Calculated properties

## Mg$_{6}$SeTe$_{5}$ (No. 12), temperature: 300, mass of: Te, mass: 32.1
Boltzmann equation in the hybrid HSE06, with Te's mass set to 32.1 results
proportion of heat-carrying phonon scattering due to 4-phonon interactions at 300 K (Peierls-Boltzmann equation, HSE06 hybrid functional, one element assigned a different mass): 17.4 %
50% heat accumulation mean free path Λ$_{50}$ at 300 K from the Boltzmann transport equation (HSE06, mass substitution on one element): 17.1 nm
a-axis phonon thermal conductivity κ$_{ph}$ at T = 300 K from HSE06 Boltzmann transport with one element's mass artificially changed: 2.19 W m-1 K-1
BTE-calculated LTC along the b axis at 300 K using the HSE06 hybrid functional with one element assigned a different mass: 2.10 W m-1 K-1
lattice thermal conductivity along the c axis at 300 K (BTE, HSE06) with the atomic mass of one element altered: 2.21 W m-1 K-1